At the r²SCAN level, RbSr3Pt8 (space group R3m) shows a compression modulus of 124 GPa. At the r²SCAN+rVV10 level, stannite Cu$_{2}$BeSnSe$_{4}$ (space group I$\bar{4}$2m, tetragonal) shows a ρ$_{calc}$ of 5.58 g/cc, a decomposition energy (negative if stable) of 31 meV per atom, a cohesion energy of 3.77 eV per atom and a density of states at the Fermi level of 0.02 per eV per atom. At the r²SCAN level, the (105) surface of Sc5As4Te (space group Immm) shows a work function Φ of 3.78 eV. According to r²SCAN, the (211) face of Nb$_{5}$GaSn$_{2}$ (space group I4/mcm, tetragonal) has a work function Φ of 3.80 eV.